## gaseous PHF⁻, singlet, anion of: fluorohydridophosphorus
ωB97X-D3(BJ) results
P–H separation: 1.435 Å
P–F separation: 1.707 Å
angle subtended at P by F and H: 95 °

## pristine CoSi₂(111) terminated by a complete Si–Co–Si triple layer, surface Si atom (bonded to 3 Co and 3 Si, and to O of the adsorbate; 0.1 Å below the adsorbate-free surface's top heavy atom) beside intact adsorbed acetic acid, coverage 0.91 per nm²
RPBE ΔSCF on r2SCAN+rVV10 geometries results
remark: its lab check passed, but had no case like this; at best metastable, as a reacted form is lower
E_B(Si 2p3/2) (E_F = 0, calibrated to one experimental line): 99.80 eV
Si 2p3/2 chemical shift referenced to the substrate's own Si 2p3/2 line: 0.30 eV

## CuAl₂ (copper dialuminide) [I4/mcm], diffusion of interstitial carbon, at the highest saddle for diffusion in three dimensions, C next to 2 Al and 2 Cu
r2SCAN results
q_Bader(C): -1.93 e
QTAIM atomic basin volume of C: 14.5 Å^3

## dissociative electron ionisation of an isolated Se(NH₂)₂ molecule into Se(NH₂)⁺, neutral NH₂ and 2 outgoing electrons
ωB97M-V//ωB97X-D3(BJ) results
remark: not checked against measurements; spin-contaminated
0 K thermochemical limit for the reaction: 10.83 eV

## Pt(111) (clean surface), reaction HfCp2Cl2 → Hf(C5H5)Cl2* + C5H5* (HfCp2Cl2 = dichlorobis(cyclopentadienyl)hafnium), 1.07 nm² cell
RPBE//r2SCAN+rVV10 results
remark: not checked against measurements; its electronic state is in doubt
ΔE_r for forming the adsorbed products from the non-interacting reactants: -0.37 eV

## ZrB2 [P6/mmm], Ni migration by the vacancy mechanism, on Zr's site, paired with a vacancy of Zr, rich limits set by the pure elements or spontaneous vacancies, ignoring other compounds
r2SCAN results
remark: this method missed its lab check; may not be converged with the cell's size; an upper bound; a lower path may be missing; diffusion in real samples may be far faster
activation energy for diffusion including vacancy formation in the zirconium-rich limit: 9.45 eV
activation energy for diffusion including vacancy formation in the boron-rich limit: 6.25 eV

## clean TiN(100) surface, Mo(C6H6)2 adsorbed on a full inhibitor layer of bis(dimethylamino)dimethylsilane (bound by SiMe2(NMe2)2 → SiC4H12N* + C2H6N*; 1.1 per nm²), less one molecule per cell,, 1.78 nm² cell
transition-state theory on r2SCAN+rVV10 results
remark: not checked against measurements; a structure isn't fully relaxed; its electronic state is in doubt; with estimated vibrations
Arrhenius activation energy for molecular desorption (250 °C): 0.87 eV
log10 of the attempt frequency for molecular desorption in s⁻¹ at 250 °C: 16.4
log10 of the molecular desorption rate constant in s⁻¹ at 150 °C: 6.1
log10 of the molecular desorption rate constant in s⁻¹ at 250 °C: 8.1
log10 of the molecular desorption rate constant in s⁻¹ at 350 °C: 9.4

## Si(100)-(2×1), with one H on each dimer atom, etch step (*Ge)2(*GeH)SiF + HF(g) + H2O(g) → (*Ge)2SiF2 + *GeH2 + H2O(g) (HF breaking the Si-Ge dimer bond, with H2O as the proton's relay; Ge in place of three of the site's Si neighbours), 1.18 nm² cell
r2SCAN+rVV10 results
Si-F distance of the newly formed bond in the product: 1.59 Å
Ge-H distance of the newly formed bond in the product: 1.52 Å

## SiO₂(101)-supported Mo_4 (α-cristobalite phase, 2.4 –OSiMe3 and 2.4 –OH per nm² of surface)
r2SCAN+rVV10 results
remark: this method missed its lab check; reactions weren't searched for, so a lower one may exist
relative energy of the surface-bond-cleaving geometry versus the lowest-lying intact geometry: -0.68 eV

## bare Ru(0001) slab, N atom (bonded to N, and to 3 Ru of the surface) of intact adsorbed N2O, coverage 0.99 per nm²
PBEsol ΔSCF on r2SCAN+rVV10 geometries results
remark: at best metastable, as a reacted form is lower
E_B(N 1s) (E_F = 0, calibrated to one experimental line): 398.43 eV

## anatase-phase TiO₂ with 2 Al substituted for Ti and 1 O atom removed in a cell of 8 formula units, lowest arrangement found, (101) film at -2% biaxial strain, space group P1, the ideal anatase cell's axes
LDA results
remark: the same calculation in PBEsol on the r2SCAN+rVV10 structure missed its lab check; the anatase cell is partly reconstructed; functionals give different space groups; for one orientation of the dopants
ε_∞,aa: 5.57
ε_∞ (E ∥ b): 5.70
c-axis electronic dielectric constant: 5.73

## non-crystalline HfSiO₄, reaction Hf-O + H2 → Hf-H + H-O of one molecule with one Hf-O bond, at one 2.1 Å bond picked for a low transition state, with the attacked Hf bonded to 5 O, and the leaving O to 3 Hf at angles of 97° and 108° to the bond
r2SCAN+rVV10 results
remark: this method missed its lab check on reaction energies; a learned potential made the glass; the search is unsure in glasses with a metal; the attacked bond doesn't fully break
ΔG of reaction at 25 °C, 1 bar per gas: 1.41 eV
ΔG of reaction at 400 °C, 1 bar per gas: 1.87 eV
ΔG of reaction at 900 °C, 1 bar per gas: 2.48 eV

## H-transfer step from adsorbed CH₃C(CH)N to the Mo(321) surface, CH₃C(CH)N* → CH₃C(C)N* + H*
rev-vdW-DF2 results
remark: this method missed its lab check
intrinsic activation energy of the surface step, from the adsorbed reactant: 0.76 eV

## amorphous In-Zn-O with In:Zn = 1:1, O atom (bonded to 3 In; 2.98 Å from the defect) at an O vacancy (charge 0; the missing O was bonded to 1 In and 3 Zn; nearest metals Zn at 1.5 Å, Zn at 1.7 Å, Zn at 1.7 Å, Zn at 2.7 Å and In at 3.0 Å)
r2SCAN results
remark: not checked against measurements; a learned potential made the glass; it may ionize in a larger cell; includes a lasting rearrangement of the glass; with the core hole its sign may differ
initial-state ΔBE(O 1s) vs. the O mean in the defect-free film: -0.03 eV
O 1s binding energy shift without final-state effects, relative to the same atom in the absence of the defect: -0.17 eV

## the Cu adatom on Al/Cu-terminated D513 Cu2Al3(11-20), ideal cut
r2SCAN results
remark: not checked against measurements; this ideal face wouldn't be stable in equilibrium
E_form^eff (T = 300 °C, vs. bulk crystal at exact stoichiometry): 0.09 eV

## GaN(101̄0) with NH₂ on every surface Ga and H on every surface N, one per atom, reaction N-H* + N-GaMe2* → (N)2GaMe* + CH4 (later ligand exchange; following N-H* + GaMe3 → N-GaMe2* + CH4; the grafted Ga is bonded to one N and one NH2 of the surface), 0.99 nm² cell
rev-vdW-DF2//r2SCAN+rVV10 results
remark: not checked against measurements; other bonds change too
ΔE to the non-interacting products (reaction energy): 0.57 eV
reaction energy to the adsorbed products, before desorption: 0.44 eV
E_des (product): 0.13 eV

## the gas-phase ligand exchange TaCl5 + SiH2I2 → TaCl4I + SiH2ClI
PW6B95-D3(BJ)//ωB97X-D3(BJ) results
remark: not checked against measurements
enthalpic barrier at 298 K from infinitely separated reactants along the singlet reaction path: 53.4 kJ mol⁻¹

## reaction IrO(Cp)* → Ir(Cp)* + O* on Ir(111)
RPBE//rev-vdW-DF2 results
remark: the barrier may be far too high, as the path may not begin at the reactant's lowest pose
intrinsic activation energy of the surface step, from the adsorbed reactant: 0.16 eV

## amorphous Ga-Zn oxide (Ga:Zn = 1:2), O atom (neighbours Zn at 1.94 Å (which has 4 O), Zn at 1.99 Å (4 O), Zn at 2.00 Å (4 O), Zn at 2.00 Å (4 O)), defect-free, quenched sample 2
HSE06 ΔSCF on r2SCAN geometries results
remark: not checked against measurements; a learned potential made the glass
O 1s core-level shift (CLS) from the mean O binding energy in the pristine film: -0.02 eV

## layered hexagonal GaN co-doped with 4.17 cat% Ca and 4.17 cat% Zr, held flat, stress-free, one quasi-random Ga44Ca2Zr2N48 cell
r2SCAN+rVV10 results
ECN(Ga): 3.6
average first-shell bond length of Ga: 1.952 Å
ECN(Ca): 4.6
average first-shell bond length of Ca: 2.249 Å
ECN(Zr): 4.5
average first-shell bond length of Zr: 2.102 Å

## rock salt ZnO with Na on 25% of the cation sites and Ga on 25% of the cation sites, stress-free, one quasi-random Zn24Na12Ga12O48 cell
r2SCAN results
remark: not checked against measurements
lattice parameter a: 4.306 Å

## zinc-blende GaP [F-43m], Ge on P's site, charge -1, no free-carrier scattering
HSE06 (partly with r2SCAN force constants) + T-matrix and Boltzmann transport results
remark: the same calculation in r2SCAN missed its lab check on dopants that give free carriers; the defect's scattering is probably a little low
κ_lat(300 K) at a defect concentration of 1×10¹⁷ cm⁻³: 114 W/(m·K)
phonon thermal conductivity at 300 K and a defect density of 1 × 10¹⁸ cm⁻³: 112 W/(m·K)
lattice thermal conductivity at 300 K for a defect concentration of 1 × 10¹⁹ cm⁻³: 101 W/(m·K)
k_ph (300 K, defect conc. 1e20 cm⁻³): 64.2 W/(m·K)
lattice part of the thermal conductivity at 300 K with 1 × 10²¹ defects per cm³: 30.0 W/(m·K)

## elementary step *TiI₄ → *TiI₃ + *I on the Si/Ti-terminated (131) facet of TiSi₂ (C54 structure, a < b < c)
RPBE//rev-vdW-DF2 results
remark: this method puts whole depositions too far uphill
reaction energy for separately adsorbed reactants and products: -0.87 eV

## a-InGaZnO₄ (cooling rate 3 K/ps), O atom (bonded to 1 Ga and 2 Zn; 3.01 Å from the defect) at interstitial H (charge -1; as H on metal; nearest metals Ga at 1.6 Å, In at 2.1 Å, Zn at 2.6 Å, Zn at 3.2 Å and Zn at 3.3 Å)
r2SCAN results
remark: such values missed their lab check; a learned potential made the glass; usually not the lowest form at this charge; includes a lasting rearrangement of the glass
NQCC C_Q for ¹⁷O: 5.19 MHz
electric field gradient asymmetry parameter: 0.32

## bare Si(100), with buckled dimers (p(2×2)) versus dried amorphous SiO2, with strained, exposed Si and 1.4 free OH per nm², initial uptake of AsH3 with no inhibitor, precursor at 10 Pa
transition-state theory on HSE06-D3(BJ)//r2SCAN+rVV10 (no better than guessing on published processes) results
remark: r2SCAN+rVV10 missed its lab check on sticking probabilities; first steps on ideal surfaces, not a film's selectivity; one patch of a glass that a learned potential made; the limits are for a further step that takes 1 s or no time; the slab has a lower form; this approach missed its lab check on selectivity
lower bound on the number of orders of magnitude by which the uptake rate on bare Si exceeds that on dried SiO₂ at 600 °C: 4.1
log10 relative uptake rate on bare Si vs. dried SiO₂ at 600 °C (upper limit): 8.0

## amorphous HfO2 with 6.7 OH per nm², carrying the product of O-H* + RuO4 → O-RuO3(OH)*, reaction RuO3(OH)* + H2 → (RuO3(OH)·H2)* (with its H-H bond parted), 1.19 nm² cell, gas at 10 Pa
transition-state theory on rev-vdW-DF2//r2SCAN+rVV10 results
remark: not checked against measurements; one patch of a glass that a learned potential made
Arrhenius parameter E_a for the rate constant from the adsorbed state at 250 °C: 0.17 eV
log k (base 10, k in s⁻¹) for the surface reaction from the adsorbed state at 250 °C: 9.1
base-10 logarithm of the reverse rate coefficient in s⁻¹ at 250 °C: -14.7
log10 of the reactive sticking probability at 250 °C: -3.3

## F atom elimination from CF₂ClI upon gas-phase electron capture to leave the CFClI⁻ anion
r2SCAN-D4//ωB97X-D3(BJ) results
remark: not checked against measurements
0 K thermochemical limit for the reaction: 2.41 eV

## Al₀.₈₃Sc₀.₁₇N (zinc blende, compensating vacancies: 2.08% of cation sites, 2.08% of N sites), stress-free, one quasi-random Al39Sc8N47 cell
HSE06 on r2SCAN+rVV10 geometries results
remark: not checked against measurements
energy above the wurtzite phase: 95.7 meV per formula unit

## Re₂Al intermetallic [I4/mmm], random substitution of aluminum by rhenium, 6.2 per 100 lattice sites, or 19% of the Al sites
r2SCAN on PBEsol geometries results
Fermi-level DOS per atom: 0.42 states/(eV atom)

## alpha-alumina, pair made of an aluminum monovacancy and carbon incorporated on the aluminum sublattice (V(Al)–C(Al)), charge 0, spin 1, about C1 symmetry, nucleus: Al with 6 O at 1.89 to 1.95 Å, part of the defect, 3.71 Å from the atom with the most spin
HSE06 results
remark: the ground state is unsure
²⁷Al nuclear quadrupole coupling constant (NQCC): 3.74 MHz
asymmetry parameter η: 0.16
net spin within the atom's Voronoi cell: 0.000 electrons

## cubic BAs [F-43m], Ni on B's site, charge -1, 2 unpaired electrons, no free-carrier scattering, 1e20 defects/cm³
PBEsol (partly with r2SCAN force constants) + T-matrix and Boltzmann transport results
remark: the same calculation in r2SCAN missed its lab check on dopants that give free carriers; leaves out scattering by the defect's spin or reorientation; from a small supercell, whose images affect the defect strongly; sensitive to a small gap between the defect's levels
lattice contribution to the thermal conductivity at 200 K: 99.6 W/(m·K)
lattice contribution to the thermal conductivity at 400 K: 81.8 W/(m·K)
lattice contribution to the thermal conductivity at 600 K: 70.3 W/(m·K)

## B1 zirconium nitride, tungsten incorporated on the zirconium sublattice (W(Zr))
PBEsol results
remark: not checked against measurements
diagonal component of the isotropic elastic dipole tensor, P_11 = P_22 = P_33 (positive for lattice expansion): -7.4 eV